DFT results

monoclinic HfO2 (space group P21/c), Lu-on-Hf substitution, spin state with total moment 2 μB for defect charge +1 and 1 μB for defect charge 0 | DFT-HSE06 (remark: the same atoms are lower as another defect; from an extrapolated curve; such values missed their lab check) | relaxation energy (charge +1, from the geometry of charge 0) 0.93 eV | Huang Rhys factor (charge +1, from the geometry of charge 0) 29
gas-phase ion-pair dissociation e⁻ + BFCl → BF⁺ + Cl⁻ + e⁻ | PBE0-D3(BJ)//ωB97X-D3(BJ) (remark: not checked against measurements) | thermochemical threshold energy at 0 K 10.48 eV
cyclo[C(CHCH3)CHCH(O)CHCH]* + O* → cyclo[C(CCH3)CHCH(O)CHCH]* + OH* on Ru(10-11) | harmonic transition-state theory on optB88-vdW//rev-vdW-DF2 (remark: the same calculation in rev-vdW-DF2 missed its lab check on barriers; a lower path, on which other bonds change too, may exist) | log10 of the forward rate constant in s⁻¹ (200 °C, per site at unit coverages) -1.3 | log10 of the forward rate constant in s⁻¹ (300 °C, per site at unit coverages) 1.3 | log10 of the forward rate constant in s⁻¹ (400 °C, per site at unit coverages) 3.0 | log10 of the backward rate constant in s⁻¹ (300 °C, per site at unit coverages) 4.2
the aqueous cleavage of the B-O bond of BF2-OSi(OH)3 (a cluster model of borosilicate glass) by H3PO4, 3 further explicit waters, etchant at 1 mol/L, associative path | LC-ωPBE-D3(BJ)/SMD//B3LYP-D4 (remark: this method missed its lab check; the change with temperature is unreliable; rough, as its top isn't a saddle) | log10 of the Eyring rate per bond in s⁻¹ (80 °C, 1 mol/L of etchant) 1.1 | log10 of the Eyring rate per bond in s⁻¹ (160 °C, 1 mol/L of etchant) 3.4
gas-phase silylation TS for RhCl3 + SiH4 → Rh(SiH3)Cl2 + HCl, reaction path with spin multiplicity 3 | ωB97X-D3(BJ) | Rh-Cl distance (breaking bond) 2.30 Å | Rh-Cl Mayer bond order (breaking bond) 0.84 | H-Si distance (breaking bond) 2.14 Å | H-Si Mayer bond order (breaking bond) 0.10 | Rh-Si distance (forming bond) 2.40 Å | Rh-Si Mayer bond order (forming bond) 0.74
a Si vacancy near the interface of SiO2 on the polar faces of 4H-SiC, 6.4 Å into the 4H-SiC from interface 2, the C face, (000-1), of 4H-SiC against SiO2, at a site bonded to 4 C | DFT-HSE06 (remark: one site in one model) | net spin moment (charge state -1) 3 μB | shortest distance across the vacancy, C-C (charge state -1) 3.31 Å | largest Hirshfeld spin of one atom, on C (charge state -1) 0.49 μB
dissociative electron attachment to gas-phase RuOI2 yielding I⁻ and RuOI | r²SCAN-D4//ωB97X-D3(BJ) (remark: not checked against measurements; a ground state's spin is unsure) | thermochemical threshold energy at 0 K -0.46 eV
wurtzite GaN with 16.7% Mg and 16.7% Zr on the cation sublattice, (0001) film, equibiaxial strain -2%, one SQS realization, cell contents Ga32Mg8Zr8N48 | r²SCAN+rVV10 | effective coordination number of Ga 3.9 | mean bond length of Ga 1.941 Å | effective coordination number of Mg 4.0 | mean bond length of Mg 2.043 Å | effective coordination number of Zr 3.9 | mean bond length of Zr 2.050 Å
amorphous InGaZnO4, Zn atom (bonded to 4 O; 3.96 Å from the defect) at interstitial H (charge -1; as H on metal; nearest metals Ga at 1.6 Å, Zn at 2.0 Å, Ga at 2.8 Å, In at 3.0 Å and Ga at 3.3 Å) | LAK on r²SCAN geometries (remark: such values missed their lab check; a learned potential made the glass; usually not the lowest form at this charge; includes a lasting rearrangement of the glass) | quadrupole coupling C_Q of ⁶⁷Zn 30.8 MHz
clean tungsten (110) surface, SiH2I2 adsorbed on a full inhibitor layer of butanethiol (bound by BuSH → C4H9* + S* + ½ H2; 2.7 per nm²), less one molecule per cell,, 1.48 nm² supercell, gas pressure 10 Pa | transition-state theory on optB88-vdW//r²SCAN+rVV10 (remark: not checked against measurements; with estimated vibrations) | log10 of the equilibrium fractional coverage by the intact molecule, ignoring reactions (400 °C) 0.0
extra Al atom in FSG dielectric (SiOF) (7% F), net charge 0, mean of per-cell minimum-energy sites | DFT-r2SCAN (remark: the glass is a bond-switching model) | Bader charge of Al 2.60 e | net spin moment 1 μB
wurtzite GaN alloyed with Sc at 8.33% of the cation sites, (0001) film, equibiaxial strain +1%, one SQS realization, cell contents Ga44Sc4N48 | r²SCAN+rVV10 | effective coordination number of Ga 4.0 | mean bond length of Ga 1.957 Å | effective coordination number of Sc 4.0 | mean bond length of Sc 2.074 Å | effective coordination number of N 4.0 | mean bond length of N 1.964 Å
one Fe atom on free-standing monolayer 1T-ZrS2 with one S vacancy in the upper face, where it lands from below | r²SCAN+rVV10 | Bader charge of Fe 0.38 e | Hirshfeld moment of Fe 2.36 μB | net spin moment 2 μB | shortest Fe-S distance 2.20 Å | shortest Fe-Zr distance 2.78 Å
gaseous Co(MeCp)2, name: bis(methylcyclopentadienyl)cobalt | ωB97M-V//ωB97X-D3(BJ) | Co 3d share of the orbital emptied by vertical ionization 54 % | C 2p share of the orbital emptied by vertical ionization 45 % | root-mean-square radius of the orbital emptied by vertical ionization 1.7 Å
amorphous SiBCN containing 8 atomic percent hydrogen (modeled as Si28B24N54C8H10), one Ar atom, at the diffusion bottleneck of one supercell, ring containing 3 Si, 4 B, 1 C and 6 N, centred 1.37 Å from the nearest atom of the undistorted network, closest approach Ar···H 2.17 Å | transition-state theory on r²SCAN+rVV10 (remark: not checked against measurements; the glass is a bond-switching model; uncertain by an order of magnitude or more; a real film may be far more permeable) | log10 of the permeability in mol/(m s Pa) (that cell's, dilute gas, 200 °C) -40.1 | log10 of the permeability in mol/(m s Pa) (that cell's, dilute gas, 400 °C) -32.4
an interstitial N2 molecule in amorphous In-Ga oxide (In:Ga = 2:1), at a site beside a void where it rests at charge 0 as an N2 molecule, with N bonded to no metal, and N bonded to In at 2.48 Å, Fermi level at the conduction band minimum, against N2 gas | DFT-HSE06 (remark: a learned potential made the glass; not checked against measurements; without dispersion; one site in one model) | formation energy (charge 0) 2.80 eV
dissociation of adsorbed CH3CH2CHCH2 into adsorbed CH3CHCHCH2 and H on Ir(211) | r²SCAN+rVV10//rev-vdW-DF2 (remark: not checked against measurements) | reaction energy (each species adsorbed separately) -1.02 eV
monoclinic ZrO2 (space group P21/c), Rh-on-Zr substitution, spin state with total moment 0 μB for defect charge -1 and 1 μB for defect charge -2 | DD-r²SCAN + one-dimensional multiphonon theory with HSE06 coupling (remark: one charge is never the lowest (negative U); such values missed their lab check badly, and real capture can be far faster) | direct multiphonon capture cross-section at 300 K (electron capture at charge -1) 1.2e-17 cm²
pseudomorphic Ir on Mg(0001) | r²SCAN+rVV10 (remark: this method missed its lab check on wetting) | energy per atom to add monolayer 1 from the unstrained bulk metal (negative if it wets) 1.56 eV | energy per atom to add monolayer 2 from the unstrained bulk metal 1.17 eV | energy per atom to add monolayer 3 from the unstrained bulk metal 0.61 eV | change in surface energy from the first monolayer, against the bulk metal 2.86 J/m² | binding energy per atom of the first monolayer against free atoms (positive if bound) 6.02 eV | energy per atom to bury the first monolayer under the substrate's top layer -1.49 eV
aqueous [PtCl(OH)5]²⁻, octahedral, singlet | ωB97M-V/SMD//B3LYP-D4 with no outer waters | Wiberg bond order from Pt to Cl 0.43 | lowest Wiberg bond order from Pt to hydroxide 0.45 | highest Wiberg bond order from Pt to hydroxide 0.49
gas-phase dissociative ionization e⁻ + SiEt(OMe)2 → SiEt(OMe) + OCH3⁺ (rearranged) + 2 e⁻ | r²SCAN-D4//ωB97X-D3(BJ) (remark: not checked against measurements) | thermochemical threshold energy at 0 K 10.86 eV
Al3 Sc1 (space group Pm-3m), Li-on-Al substitution | DFT-r2SCAN (remark: not checked against measurements) | solution energy (against bulk Li and bulk Al) 0.31 eV
Al(CH3CH(CH2)CH3)2(hfac) adsorbed on Al-terminated θ-CuAl2(001), hfac: hexafluoroacetylacetonate | rev-vdW-DF2 (remark: this method missed its lab check on binding energies) | harmonic free energy of adsorption at 10 Pa (200 °C) -1.09 eV | harmonic free energy of adsorption at 10 Pa (300 °C) -0.75 eV | harmonic free energy of adsorption at 10 Pa (400 °C) -0.41 eV
amorphous MoO3 surface bearing 4.1 OH groups per square nanometer, a model of the native oxide on Mo metal, reaction [C2H3O2]* + HfCl4 → Cl* + [C2H3O2]HfCl3* at a full inhibitor layer of acetic acid (bound by AcOH + OH* → C2H3O2* + H2O; 4.1 per nm²), 1.46 nm² supercell | r²SCAN+rVV10 (remark: not checked against measurements; a lower path may exist; a structure isn't fully relaxed; from a constrained structure, not a true saddle; one patch of a glass that a learned potential made; other bonds change too; the reference layer relaxed to a lower form) | transition-state energy (relative to the separated reactants) -0.56 eV | activation barrier (from the adsorbed state) 0.85 eV
5-layer MoSe2 slab with the stacking sequence AbA-CaC-AbA-CaC-AbA, stacking notation starts at the bottom, capitals mark anions | optB86b-vdW (remark: not checked against measurements) | valence band maximum relative to the vacuum above -5.215 eV | conduction band minimum relative to the vacuum above -4.278 eV
polar orthorhombic (Pca21) HfO2 with Y on 12.5% of the cation sites and compensating vacancies on 3.12% of the O sites, (111) film, +2% biaxial strain, Hf28Y4O62 SQS cell, single domain, axis 1 = long axis, axis 3 ∥ P (fluorite reference) | r²SCAN+rVV10 | clamped-ion elastic constant C33 421 GPa
unimolecular decomposition of AlOCl2(g) to AlCl2(g) and O(g) | r²SCAN-D4//ωB97X-D3(BJ) (remark: not checked against measurements) | bond dissociation energy at 0 K 4.59 eV
AlH2(iPr-amd) adsorbed on Cu(111), iPr-amd: N,N'-diisopropylacetamidinate | RPBE//rev-vdW-DF2 (remark: the same calculation in rev-vdW-DF2 missed its lab check; some starts fell apart, so it may be short-lived) | adsorption energy (negative if bound) -0.49 eV | formation energy (against Al(s), CH4(g), NH3(g) and H2(g)) 7.45 eV
indium gallium oxide (amorphous, 3 In per 1 Ga), In atom (bonded to 5 O; 2.72 Å from the defect) at interstitial H (charge -1; as a hydroxyl; nearest metals In at 2.5 Å, In at 2.7 Å, In at 2.7 Å, In at 2.7 Å and In at 2.8 Å) | DFT-r2SCAN (remark: such values missed their lab check, which had only other elements; a learned potential made the glass; it may ionize in a larger cell; metals trap two of the electrons, and in HSE06 such forms are almost never as stable as charge +1) | quadrupole coupling C_Q of ¹¹⁵In 277 MHz | field-gradient asymmetry η 0.57
ionizing collision of an electron with a free SI molecule yielding S + I⁺ + 2e | r²SCAN-D4//ωB97X-D3(BJ) (remark: not checked against measurements) | thermochemical threshold energy at 0 K 12.75 eV
amorphous indium gallium zinc oxide with an atomic ratio of In:Ga:Zn = 2:3:1, Ga atom (bonded to 5 O; 3.39 Å from the defect) at an O vacancy holding one H (charge -1; as H on metal; the missing O was bonded to 1 In, 2 Ga and 1 Zn; nearest metals Zn at 1.5 Å, Ga at 1.8 Å, Ga at 2.1 Å, Zn at 2.6 Å and In at 3.6 Å) | DFT-r2SCAN (remark: such values missed their lab check; a learned potential made the glass; metals trap two of the electrons, and in HSE06 such forms are almost never as stable as charge +1) | quadrupole coupling C_Q of ⁷¹Ga -28.7 MHz | field-gradient asymmetry η 0.72
amorphous Si36F8O68 representing fluorosilicate glass (SiOF) with 7 at.% F, reaction Si-F + HBr → Si-Br + HF of one molecule with one Si-F bond, for one reaction site picked to give a low-energy transition state, where F bonded to 1 Si is displaced from Si bonded to 1 F and 3 O, breaking a 1.58 Å bond | r²SCAN+rVV10 (remark: this method missed its lab check on reaction energies; the glass is a bond-switching model) | free energy of reaction (each gas at 1 bar, with the by-product removed to the gas, 25 °C) 0.59 eV | free energy of reaction (each gas at 1 bar, with the by-product removed to the gas, 400 °C) 0.59 eV | free energy of reaction (each gas at 1 bar, with the by-product removed to the gas, 900 °C) 0.59 eV